{"compound": "trigonal AsTeI", "space_group": "P3m1, trigonal", "system": "vacant I site", "method": "the study of a defect in HSE06 (on r²SCAN+rVV10's structures)", "defect's donor level by HSE06, below the conduction-band bottom [eV]": 0.61, "defect's acceptor level by HSE06, above the valence-band top [eV]": 0.82, "defect's deepest level by HSE06, from the nearer band edge [eV]": 0.61}